Simulation summary

Within DFT (r2SCAN), monoclinic Tl₂Mn₂ThSe₅ [C2/m] is found to have a formation enthalpy of -1.12 eV/atom. Pb4CdTe5 [I4/m] was studied in hybrid DFT (HSE06), where its calculated Eg (direct) equals 1.46 eV. hexagonal Zr₂Rh [P6₂22] was studied in DFT (r2SCAN), where its volume equals 19.8 Å3/atom. monoclinic AlIBr₂ [Cm] was studied in rev-vdW-DF2, where its volume equals 30.3 Å3/atom. Within DFT (r2SCAN), rhombohedral LuSBr [R-3m] is found to have a calculated Eg (direct) of 3.52 eV. Within hybrid DFT (HSE06), rhombohedral RbK₄Bi₂ [R-3m] is found to have a calculated band gap Eg of 0.07 eV. Within r2SCAN+rVV10, monoclinic TiSiS₄ [C2/m] is found to have a formation enthalpy of -1.07 eV/atom. Within DFT (r2SCAN), anti-Ruddlesden-Popper Ba₄Sb₂O [I4/mmm] is found to have a volumetric mass density of 5.26 g cm⁻³, an E_compound − E_competing phases of -56 meV atom⁻¹ and a cohesive energy (E_coh) of 4.08 eV/atom.